hydroxylated monoclinic ZrO₂(1̄11) surface (4.5 bridging OH/nm²), surface Zr atom (bonded to 6 O, and to S of the adsorbate; 1.6 Å below the adsorbate-free surface's top heavy atom) beside intact adsorbed PhSH, θ = 0.75 nm⁻² by r²SCAN ΔSCF on r²SCAN+rVV10 geometries (remark: its lab check passed, but had no case like this; its calibration, in a metal, may not carry over; at best metastable, as a reacted form is lower; less sure for a transition metal in a compound) -> core-level Zr 3d5/2 binding energy (from the vacuum level of the adsorbate-free surface, calibrated to one measured line) 185.80 eV